DFT results

SnCdAgCuSSe3 (P1) by r2SCAN50 => excess enthalpy over a mechanical mixture of Cm Ag2CdSnSSe3 and Cm Cu2CdSnSSe3 2.072 meV/atom